Calculations on interstitial N in zinc-blende GaAs [F-43m] (in its lowest form at each charge) with HSE06 (remark: the spin is unsure; a charge isn't stable at this strain) yield a strain-induced change in formation energy of the defect in charge state +1 with the Fermi level at the valence band maximum, most favourable orientation, (001) biaxial strain of +2% of -145 meV.